Relaxed structures from a DFT study of Fe on In's site in InAl7N8 (Cm)

They can include metastable forms and reference structures, such as a clean host or a free molecule. Learned potentials proposed many of the starting structures, and made any amorphous part.

A periodic cell (Al28FeIn3N32, charge +1), relaxed in DD-RSH-CAM with forces of up to 0.14 eV/Å left:
64
Lattice="-5.0701 6.3149 5.4776 5.0701 6.3149 -5.4776 -5.1002 6.3149 -5.4806" pbc="T T T"
Fe -0.04 12.636 -10.942
Al -0.025 11.084 -8.215
N -0.725 9.516 -7.466
Al -2.618 9.496 -7.321
Al -2.527 12.634 -7.301
N -0.601 12.636 -7.275
Al -2.613 15.773 -7.319
N -3.271 6.318 -5.468
N 1.871 6.32 -5.452
Al -5.099 9.452 -5.475
N -3.163 9.49 -5.459
In -0.026 9.488 -5.48
N 2.105 9.453 -5.46
In -5.104 12.633 -5.472
N -2.989 12.635 -5.468
Al -5.1 15.819 -5.474
N -3.163 15.778 -5.459
Al -0.069 6.318 -5.449
Al -0.027 12.636 -5.411
N -5.675 7.801 -4.594
N -5.675 17.471 -4.595
N -0.733 7.781 -4.493
Al -2.617 7.9 -4.528
Al 2.531 7.863 -4.545
N -5.745 10.901 -4.469
Al -2.55 11.069 -4.51
Al -2.55 14.2 -4.508
N -5.747 14.368 -4.472
N -0.665 11.181 -4.413
N -3.197 4.723 -2.708
Al -0.04 4.767 -2.745
N 1.899 4.767 -2.742
Al -5.092 7.87 -2.739
N -3.193 7.916 -2.709
Al -0.038 7.869 -2.747
N 1.901 7.873 -2.74
Al -5.112 11.03 -2.718
N -3.178 11.058 -2.693
Al -0.003 11.063 -2.672
Al -5.115 14.24 -2.721
N -3.18 14.211 -2.692
N -0.716 6.319 -1.956
N -5.791 9.438 -1.988
Al -2.509 3.162 -1.821
N -0.586 3.172 -1.818
Al -2.603 6.319 -1.82
Al -2.505 9.478 -1.821
N -0.582 9.465 -1.82
Al -7.652 12.634 -1.828
N -5.724 12.635 -1.811
Al -2.603 12.635 -1.782
N -0.622 12.634 -1.692
N -3.138 6.318 0.041
In -5.094 9.465 -0.001
N -2.962 9.502 0.016
Al -2.538 11.092 0.932
Al -2.529 4.721 0.96
Al -2.531 7.918 0.959
Al -7.687 11.052 0.952
N -5.803 11.17 0.986
N -5.736 7.774 1.067
N -3.172 4.746 2.77
Al -5.072 7.891 2.807
N -3.172 7.891 2.769

A periodic cell (Al28FeIn3N32, charge +1, net moment 4 μB), relaxed in DD-RSH-CAM with forces of up to 0.22 eV/Å left:
64
Lattice="-5.0701 6.3149 5.4776 5.0701 6.3149 -5.4776 -5.1002 6.3149 -5.4806" pbc="T T T"
Al -0.01 11.077 -8.162
N -0.732 9.507 -7.459
Al -2.628 9.487 -7.311
Al -2.532 12.639 -7.295
N -0.604 12.639 -7.275
Al -2.618 15.782 -7.323
N -3.152 6.304 -5.469
Al -0.061 6.324 -5.451
N 1.887 6.326 -5.453
Al -5.11 9.457 -5.464
N -3.172 9.479 -5.453
In -0.02 9.482 -5.476
N 2.1 9.468 -5.463
In -5.103 12.631 -5.476
N -2.994 12.635 -5.464
N -3.159 15.786 -5.459
Al -0.032 12.635 -5.418
N -0.713 7.785 -4.487
N -5.721 7.861 -4.522
Al -2.595 7.888 -4.526
Al 2.531 7.882 -4.535
N -5.752 10.917 -4.467
Al -2.55 11.063 -4.513
Al -2.544 14.203 -4.512
N -5.747 14.373 -4.472
N -5.731 17.362 -4.511
N -0.668 11.173 -4.442
N -3.188 4.725 -2.709
Al -0.038 4.765 -2.733
N 1.892 4.766 -2.724
Al -5.102 7.891 -2.729
N -3.196 7.917 -2.708
Al -0.031 7.872 -2.747
N 1.896 7.875 -2.731
Al -5.108 11.035 -2.719
N -3.185 11.05 -2.702
Al -0.016 11.076 -2.699
Al -5.106 14.239 -2.718
N -3.185 14.224 -2.704
N -0.717 6.324 -1.954
N -5.798 9.457 -1.976
Al -2.505 3.158 -1.818
N -0.585 3.166 -1.814
Al -2.602 6.326 -1.821
Al -2.512 9.482 -1.823
N -0.588 9.469 -1.829
Al -7.633 12.631 -1.822
N -5.706 12.638 -1.818
Al -2.597 12.636 -1.808
N -0.672 12.622 -1.811
Fe -0.002 0.009 -0.007
N -3.143 6.325 0.034
In -5.094 9.464 -0.004
N -2.965 9.496 0.02
Al 0.025 9.463 -0.032
Al -7.647 11.061 0.95
Al -2.598 11.089 0.945
Al -2.537 4.733 0.961
N -5.734 7.778 1.045
Al -2.536 7.913 0.964
N -5.767 11.168 0.995
N -3.176 4.751 2.766
Al -5.087 7.876 2.791
N -3.176 7.889 2.77

A periodic cell (Al28FeIn3N32, charge +2, net moment 1 μB), relaxed in DD-RSH-CAM with forces of up to 0.13 eV/Å left:
64
Lattice="-5.0701 6.3149 5.4776 5.0701 6.3149 -5.4776 -5.1002 6.3149 -5.4806" pbc="T T T"
Al -0.009 11.074 -8.174
N -0.726 9.509 -7.457
Al -2.61 9.494 -7.32
Al -2.529 12.634 -7.295
N -0.598 12.635 -7.278
Al -2.611 15.774 -7.321
N -3.15 6.317 -5.452
Fe 5.042 6.318 -5.466
Al -5.08 9.493 -5.496
N -3.159 9.494 -5.458
In -0.028 9.486 -5.477
N 2.097 9.458 -5.459
In -5.103 12.634 -5.474
N -2.994 12.634 -5.466
Al -5.079 15.775 -5.495
N -3.158 15.773 -5.459
Al -0.073 6.318 -5.449
N 1.88 6.318 -5.449
Al -0.025 12.636 -5.411
N -0.724 7.785 -4.492
N -5.712 7.908 -4.546
Al -2.596 7.937 -4.501
Al 2.486 7.874 -4.535
N -5.749 10.909 -4.475
Al -2.547 11.075 -4.51
Al -2.547 14.192 -4.51
N -5.749 14.36 -4.476
N -5.702 17.361 -4.54
N -0.665 11.18 -4.418
N -3.189 4.717 -2.698
Al -0.035 4.777 -2.746
N 1.9 4.765 -2.73
Al -5.08 7.88 -2.699
N -3.19 7.921 -2.7
Al -0.035 7.865 -2.745
N 1.899 7.873 -2.731
Al -5.117 11.025 -2.726
Al 0.013 11.026 -2.7
N -3.19 11.051 -2.701
Al -5.117 14.244 -2.725
N -3.191 14.218 -2.701
N -0.716 6.321 -1.955
N -5.796 9.445 -1.981
Al -7.631 12.633 -1.861
Al -2.508 3.153 -1.813
N -0.581 3.182 -1.823
Al -2.597 6.319 -1.814
Al -2.508 9.486 -1.814
N -0.582 9.461 -1.822
N -5.715 12.634 -1.813
Al -2.671 12.635 -1.798
N -0.686 12.64 -1.83
N -3.143 6.32 0.039
In -5.096 9.468 -0.002
N -2.971 9.496 0.018
Al -2.581 11.079 0.944
Al -2.531 4.726 0.953
Al -2.531 7.913 0.954
Al -7.667 11.013 0.978
N -5.796 11.167 0.985
N -5.734 7.777 1.06
N -3.168 4.748 2.769
Al -5.056 7.933 2.778
N -3.168 7.891 2.769
